Computed values

The (110) surface of Au4Sn2Bi3 (C2/m) (7.9 Å film) was studied in r²SCAN, where its mean NN distance equals 2.803 Å, its separation of the film's two opposite outermost atomic planes equals 6.876 Å and its minimum distance between any two atoms equals 2.758 Å.
Within GGA-PBEsol, ZrTaCo2Ni2 (Imm2) is found to have a volume of 12.8 Å^3/atom.
Within SevenNet-0 (machine-learned potential), Ge on the Ga site (8-fold site) in Al4BaGa3 (P4/mmm, #123) (1-in-24 replacement) is found to have a substitutional energy of 0.25 eV.
Cu on the Ni site (next to 6 Au and 6 Ni) in Au2Ni7 (P-31m, #162) (1-in-21 replacement) was studied in HSE, where its density of electronic states g(E) within roughly 0.4 eV on either side of the Fermi level equals 0.299 states/eV per atom, its near-EF spin polarization equals -41.39 %, its net magnetic moment of the simulation cell (spin only) equals 17.3 μB and its maximum atom-resolved spin moment equals 0.965 μB.
Within r²SCAN, Al on the Ga site in Ga2GeRh2 (P-3m1, #164) (1-in-12 replacement) is found to have a lattice constant a of 4.145 Å, a lattice constant c of 5.201 Å, a doped-site bond distance d_avg, averaged over the 11 nearest neighbours of 2.762 Å and a volumetric strain based on volume per atom of -0.144 %.
Within PBEsol+D3(BJ), a neutral In vacancy defect (site 3 of 3) in AlGa2In3P6 (Pm, #6) (24-site supercell, all Δμ = 0 relative to the elemental phases) (remark: doubtful: it includes the strain energy of another functional's geometry) is found to have a ΔEf of 4.38 eV.
Li2S2SiTe2Zn (C2, #5) was studied in GGA-PBEsol (remark: doubtful), where its effective mass of electrons equals 0.31 m₀.
Pb4Si4Ge5C3 (Imm2) was studied in WC (remark: doubtful: it includes the strain energy of another functional's geometry), where its heat of formation equals 0.53 eV/atom.
Within r2SCAN+D3(BJ), GaInN4Sc2 (Pmmm, #47) is found to have a computed largest eigenvalue gap in the neighborhood of the Fermi level of 0.888 eV and a computed E_gap (HOMO-LUMO) of 0.888 eV.
A neutral Ti vacancy defect (7-fold site) in GeSiTiZr (Pm, #6) (32-atom simulation cell) was studied in GGA-PBEsol, where its density of electronic states g(E) within roughly 0.4 eV on either side of the Fermi level equals 0.445 states/eV per atom.
ZrRuAl (P-62m) was studied in r2SCAN+SOC (remark: doubtful: it includes the strain energy of another functional's geometry), where its heat of formation equals -0.67 eV/atom.
Within LDA, a neutral native Mg interstitial in Al4CaMg8 (C2/m, #12) (26-atom simulation cell) is found to have a density of electronic states g(E) within roughly 0.4 eV on either side of the Fermi level of 0.374 states/eV per atom.